Computed values

Crystal	Space group	System	Method	Remark	Ionisation energy [eV]
monoclinic PtPdTe$_2$Se$_2$(010) slab	P2$_1$/c, no. 14	6.5 Å thin film	sX-LDA	-	5.78
hexagonal KYO$_2$(11$\bar{2}$0) slab	P6$_3$/mmc, no. 194	8.6 Å thin film	DFT (LDA)	-	3.36
monoclinic aluminium vanadate (AlVO$_4$)	C2/m, no. 12	(001)-oriented surface, 18.1 Å thin film	hybrid DFT (HSE06)	-	8.16
monoclinic Ni$_2$PtF$_8$(001) slab	C2/m, no. 12	4.2 Å thin film	hybrid DFT (HSE06)	not the ground state	8.99
monoclinic In$_6$PSb$_5$(100) slab	C2, no. 5	6.8 Å thin film	MS-PBEl	-	4.71
rhombohedral lead metastannate (PbSnO$_3$)	R$\bar{3}$, no. 148	(11$\bar{2}$0)-oriented surface, 10.9 Å thin film	DFT (PBEsol)	-	6.23
FrAuSe	Cmcm	(100) surface, 10.9 Å film	sX-LDA	-	4.59
CdNiF4	Cmmm	(010) surface, 10.4 Å film	DFT (r2SCAN)	-	6.88
Ba4GeBr4	C2/m	(010) surface, 9.5 Å film	DFT (PBEsol)	-	2.48
BiSbTe2Se	-	sheet	DFT (r2SCAN)	-	5.50
monoclinic SrTcO$_3$(001) slab	C2/m, no. 12	8.2 Å thin film	DFT (PBEsol)	-	3.99
orthorhombic Sr$_3$SiCl$_2$(010) slab	Immm, no. 71	13.2 Å thin film	TM	-	1.92
monoclinic LaIn$_3$Bi$_2$(001) slab	C2/c, no. 15	4.6 Å thin film	DFT (r2SCAN)	-	4.23
orthorhombic Ca$_2$GeS$_4$(001) slab	Fddd, no. 70	11.3 Å thin film	rMS-RPBEl	-	6.10
rhombohedral CoO$_8$Cl$_2$	R$\bar{3}$, no. 148	2D sheet, 2 monolayers	hybrid DFT (HSE06)	-	9.32
orthorhombic UO$_2$Br	Cmcm, no. 63	2D sheet, 1-layer	rev-vdW-DF2+U	-	7.57